Formula, Space group, System, Method, Remark, Substitutional energy [eV]
La2YNi, P4mm, "Fe substituting for Ni, 1 in 8", DFT (PBEsol), -, 1.0
NbS5Te3W3, #156, "Cl-for-Te substitution (site 1 of 3), 1 of 12 replaced", HSE06 hybrid DFT, doubtful: it includes the strain energy of another functional's geometry, -0.4
BaCaSe3Zn, #63, "Sr-for-Ba substitution, 1 of 6 replaced", r²SCAN+SOC, doubtful: it includes the strain energy of another functional's geometry, 0.4
Al5W, #182, "Rh-for-W substitution, 1 of 8 replaced", HSE06 hybrid DFT, doubtful, -1.1
Mo3ReS4Se4, #156, "Te-for-Se substitution (site 3 of 4), 1 of 12 replaced", optB88-vdW, doubtful: it includes the strain energy of another functional's geometry, 0.9
CaGe2O5, #2, "Zn-for-Ge substitution (site 3 of 3), 1 of 8 replaced", r2SCAN meta-GGA, -, 4.6
rock-salt GaN, Fm-3m, "Be substituting for Ga, 1 in 27", r²SCAN+SOC, -, 0.4
strontium peroxide, #63, "Sc-for-Sr substitution, 1 of 16 replaced", HSE06 hybrid DFT, -, -1.3
CrCu3Pt4, #12, "Au-for-Cu substitution (next to 4 Cr and 8 Pt), 1 of 12 replaced", AM05, doubtful: it includes the strain energy of another functional's geometry, 0.7
Pt4Rh, #166, "Ir-for-Pt substitution (next to 12 Pt), 1 of 28 replaced", r2SCAN meta-GGA, -, 0.3
LiHg2AlSe4, I-4, "Ag substituting for Hg (site 1 of 2), 1 in 10", MACE-MPA-0 (machine-learned potential), -, 0.3
CGaV2, #194, "Mg-for-vanadium substitution, 1 of 16 replaced", HSE06 hybrid DFT, doubtful: it includes the strain energy of another functional's geometry, 2.0
CuSe2Y, #14, "Hf-for-Y substitution, 1 of 8 replaced", vdW-DF-C09, doubtful: it includes the strain energy of another functional's geometry, 2.8
Sn2Si5Ge7, P1, "P substituting for Ge (site 2 of 7), 1 in 14", DFT-LDA, doubtful: it includes the strain energy of another functional's geometry, 0.2
HgS3Zn2, #160, "Cu-for-Zn substitution (site 1 of 2), 1 of 8 replaced", MACE-MPA-0+D3(BJ) (machine-learned potential), -, 1.4
2H-NbS2, P63/mmc, "Au substituting for Nb, 1 in 8", vdW-DF-cx, -, 4.6
ZnAl5S8, F-43m, "P substituting for S (next to 3 Al and 1 Zn), 1 in 32", WC, doubtful: it includes the strain energy of another functional's geometry, 0.9
Mo3SSe7W, #6, "Fe-for-Mo substitution (site 1 of 3), 1 of 12 replaced", r²SCAN+rVV10, -, 2.9
CrFeY2, #160, "Mn-for-Cr substitution, 1 of 7 replaced", r2SCAN meta-GGA, -, -0.4
CaCu2GeS4, #121, "Se-for-S substitution, 1 of 16 replaced", HSE06 hybrid DFT, doubtful: it includes the strain energy of another functional's geometry, 0.2
NaTl2AlF6, Fm-3m, "Zn substituting for Tl, 1 in 8", DFT (PBEsol), -, 2.2
chalcopyrite magnesium silicon arsenide, #122, "Lu-for-Mg substitution, 1 of 16 replaced", HSE06 hybrid DFT, doubtful: it includes the strain energy of another functional's geometry, 0.7
AlGe2InSr, #156, "Sn-for-Al substitution, 1 of 9 replaced", r2SCAN meta-GGA, -, 0.6
NbSe8TiW2, #187, "Ta-for-W substitution, 1 of 8 replaced", r2SCAN meta-GGA, doubtful: it includes the strain energy of another functional's geometry, -1.0